Simulation summary

dissociative attachment process e + SiF3(O2CH) → F⁻ + SiF2(O2CH) in the gas phase | B2GP-PLYP-D3(BJ)//ωB97X-D3(BJ) (remark: not checked against measurements) | thermochemical threshold energy at 0 K: 3.46 eV
wurtzite AlN doped with O (6.25% of anion sites), charge-compensated by cation vacancies (2.08% of cation sites), (0001) film at -3% biaxial strain, Al47N45O3 cell | PBEsol (remark: the same calculation in r2SCAN+rVV10 missed its lab check) | electromechanical coupling kt²: 3.1 %